Computed values

rev-vdW-DF2 gives a Si substitutional on Ge (4-fold site) in ZnRh4La2Ge3 in C222, orthorhombic (sublattice concentration 1/9) (remark: doubtful: it includes the strain energy of another functional's geometry) a ΔE_sub of -0.34 eV.
PBEsol predicts that a Lu substitutional on vanadium (12-fold site) in V5Se4 in I4/m, tetragonal (sublattice concentration 1/15) has a ΔE_sub of 1.10 eV.
LDA predicts that B substituting for C in Mg2Rh6C in Fm-3m (1 in 4) (remark: doubtful: it includes the strain energy of another functional's geometry) has a ΔE_sub of -0.60 eV.
PET-OMAD-S+D3(BJ) (machine-learned potential) gives Bi substituting for Sb (site 4 of 6) in In5GaSb6 in Cm (1 in 18) a ΔE_sub of 0.31 eV.
r2SCAN gives a Sn substitutional on As in Ru2CaAs2 in I4/mmm, tetragonal (sublattice concentration 1/10) a ΔE_sub of 1.06 eV.
r2SCAN gives a Mn substitutional on Si in γ-pentaniobium trisilicide (sublattice concentration 1/12) a ΔE_sub of 2.43 eV.
MACE-MPA-0 (machine-learned potential) gives a Sb substitutional on Bi in Bi2Mn2Ba in I4/mmm, tetragonal (sublattice concentration 1/10) (remark: not the ground state) a ΔE_sub of -0.47 eV.
r2SCAN+SOC gives a Cd substitutional on In in AlIn3Pd4 in R3, rhombohedral (sublattice concentration 1/12) (remark: doubtful: it includes the strain energy of another functional's geometry) a ΔE_sub of 0.55 eV.
HSE06 predicts that a Cu substitutional on Ag in BiAgF5 in C2/c, monoclinic (sublattice concentration 1/4) (remark: doubtful: the cells may be in different spin or electronic states, so their differences needn't come from the stated change) has a ΔE_sub of -3.70 eV.
r2SCAN+D3(BJ) predicts that a Cl substitutional on S (site 1 of 3) in Mo3WS3Se5 in Pm, monoclinic (sublattice concentration 1/6) has a ΔE_sub of 1.13 eV.
r2SCAN predicts that an In substitutional on Mn (12-fold site) in antiperovskite tetramanganese nitride (sublattice concentration 1/32) has a ΔE_sub of -1.05 eV.
MS-B86bl predicts that a Sb substitutional on Te (site 2 of 4) in ZnHg2STe2 in Cm, monoclinic (sublattice concentration 1/12) (remark: doubtful: it includes the strain energy of another functional's geometry) has a ΔE_sub of 0.88 eV.
rMS-RPBEl predicts that a Mg substitutional on Al in L12 titanium trialuminide in Pm-3m, cubic (sublattice concentration 1/24) (remark: doubtful: it includes the strain energy of another functional's geometry) has a ΔE_sub of 0.53 eV.
r2SCAN+rVV10 predicts that Pt substituting for Co in Ti2Co6B in Fm-3m (1 in 24) (remark: doubtful: it includes the strain energy of another functional's geometry) has a ΔE_sub of -0.61 eV.
r2SCAN gives La substituting for Sc (9-fold site) in Sc6Ru5Sn in C2/m (1 in 12) a ΔE_sub of 1.71 eV.
PET-OMAD-S (machine-learned potential) gives a Pt substitutional on Au in Al2AuZr in P4/mmm, tetragonal (sublattice concentration 1/8) a ΔE_sub of -0.68 eV.